formula & space group & case & theory & remark & result \\
\hline
alpha-quartz SiO2 & No. 154 & Au in an interstitial position, total magnetization (μB): 1 for q = 0, 0 for q = -1, metastable minimum for q = 0 & DD-r2SCAN & one charge is never the lowest (negative U); such values missed their lab check & luminescence band width at 0 K for capture of an electron by the defect with charge 0 0.58 eV; emission FWHM at 0 K for hole capture in charge state -1 0.56 eV \\
wurtzite Al0.75Sc0.25N with 2.08% Ca and 2.08% Hf on the cation sublattice & - & fully relaxed, single Al34Sc12HfCaN48 SQS & PBEsol & not checked against measurements & lattice constant a 3.249 Å; unit-cell edge c 5.010 Å \\
fluorine substituting for oxygen in amorphous indium gallium zinc oxide (In:Ga:Zn = 5:1:6) & - & Fermi level at Ec, reference states 1/2 F2 and 1/2 O2, first shell of the O site before defect formation: Ga 1.90 Å, Zn 1.97 Å, In 2.11 Å, Zn 2.12 Å & r2SCAN & a learned potential made the glass; not checked against measurements; one site in one model & E_form, charge state +1 -1.50 eV \\
gas-phase dissociative electron attachment e⁻ + InH2(OiPr) → InH2 + OiPr⁻ & - & - & r2SCAN-D4//ωB97X-D3(BJ) & not checked against measurements & 0 K thermochemical threshold energy 1.53 eV \\
amorphous gallium zinc oxide with an atomic Ga:Zn ratio of 5:1 & - & Ga atom (bonded to 4 O; to 5 O without the defect; 3.45 Å from the defect) at an O vacancy holding one H (charge +1; as H on metal; the missing O was bonded to 2 Ga and 2 Zn; nearest metals Ga at 1.9 Å, Zn at 2.0 Å, Zn at 2.3 Å, Ga at 2.4 Å and Ga at 3.2 Å) & HSE06 on r2SCAN geometries & such values missed their lab check; a learned potential made the glass & ⁷¹Ga C_Q 17.6 MHz \\
initially bare (10-10)-oriented AlN after a surface uptake of 4.3 × 10¹⁴ HF/cm² & - & 0.93 nm^2 surface supercell & HSE06//r2SCAN+rVV10 & - & shift of the vacuum level from the unmodified surface, relative to the potential deep in the slab 1.68 eV \\
Rh & Fm-3m & Se on Rh's site & LAK + defect scattering theory & - & specific residual resistivity (dilute limit) 4.20 μΩ cm per at.% \\
Fe + La system (two neutral atoms in free space) & - & lowest-energy state found, with respect to the isolated atoms & scalar-relativistic MP2 & not checked against measurements & V(r = 0.45 Å) 2978.8 eV; V(r = 0.5 Å) 2119.4 eV; V(r = 0.6 Å) 1145.3 eV; V(r = 0.7 Å) 665.6 eV; V(r = 0.8 Å) 392.5 eV; V(r = 0.9 Å) 228.7 eV \\